Simulation summary

According to r2SCAN, InGaTeO₆ (P4₂nm) has a work of adhesion to Ag(001) by r2SCAN of 1.12 J/m², an energy of the interface with Ag(001) by r2SCAN of 1.12 J/m² and a wetting ratio with Ag(001) by r2SCAN of 0.56.
According to r2SCAN, K4InBr4Cl (I4/m) has a work of adhesion to Ag(001) by r2SCAN of 0.24 J/m², an energy of the interface with Ag(001) by r2SCAN of 0.88 J/m² and a wetting ratio with Ag(001) by r2SCAN of 0.12.
According to r2SCAN, NaBaTiSbO₆ (P4/nmm) (partner: Ag(001)) has a work of adhesion to Ag(001) by r2SCAN of 0.95 J/m².